Simulation summary

In4PNSb2 (#38); PBEsol (remark: without LO-TO splitting); maximum zone-center phonon frequency (no LO-TO splitting) 413 1/cm
RbCoF6 (#166), same cell size and shape as RbIrF6; PET-OMat-S (machine-learned potential) (remark: without LO-TO splitting); maximum zone-center phonon frequency (no LO-TO splitting) 620 1/cm
ordered BeSe0.25Te0.75 (#115), at a pressure of 4 GPa; GFN1-xTB (tight binding) (remark: without LO-TO splitting); maximum zone-center phonon frequency (no LO-TO splitting) 702 1/cm
SrCu4Ag (#216); PET-MAD-S 1.6 (machine-learned potential) (remark: without LO-TO splitting); maximum zone-center phonon frequency (no LO-TO splitting) 211 1/cm
MgZrIrTl (#216); LDA (remark: without LO-TO splitting); maximum zone-center phonon frequency (no LO-TO splitting) 283 1/cm
Ir2SnPb3 (#224), sheared by +3% between the [001] and [110] axes; r2SCAN (remark: doubtful: the k-mesh, or the interpolation on it, may be too coarse; without LO-TO splitting); maximum zone-center phonon frequency (no LO-TO splitting) 140 1/cm
Nb2CSb (P63/mmc), on the lattice of Hf2CSb; MACE-MPA-0 (machine-learned potential) (remark: without LO-TO splitting); maximum zone-center phonon frequency (no LO-TO splitting) 415 1/cm
AuCuIn2Te4 (#82); PBEsol (remark: without LO-TO splitting); maximum zone-center phonon frequency (no LO-TO splitting) 174 1/cm
Ga2S2Te (#9); HSE06 (remark: without LO-TO splitting); maximum zone-center phonon frequency (no LO-TO splitting) 392 1/cm
CaNiC2 (#38); LDA (remark: without LO-TO splitting); maximum zone-center phonon frequency (no LO-TO splitting) 1536 1/cm
Rb2SCl6 (#225), +0.5% [111] uniaxial strain; PBEsol (remark: without LO-TO splitting); maximum zone-center phonon frequency (no LO-TO splitting) 351 1/cm
In3AsS2 (Immm); HSE06 (remark: without LO-TO splitting); maximum zone-center phonon frequency (no LO-TO splitting) 206 1/cm
Zn5Cu4 (#139), at a pressure of 4 GPa; SevenNet-l3i5 (machine-learned potential) (remark: doubtful: it relaxed to a cell whose proportions differ from the given one's by over 8%; without LO-TO splitting); maximum zone-center phonon frequency (no LO-TO splitting) 208 1/cm
Pb2Ge3C (Cm); MACE-MPA-0 (machine-learned potential) (remark: without LO-TO splitting); maximum zone-center phonon frequency (no LO-TO splitting) 504 1/cm
CrAg5 (#65); PBEsol (remark: without LO-TO splitting); maximum zone-center phonon frequency (no LO-TO splitting) 195 1/cm
FrCs3I4 (#65); r2SCAN (remark: without LO-TO splitting); maximum zone-center phonon frequency (no LO-TO splitting) 64 1/cm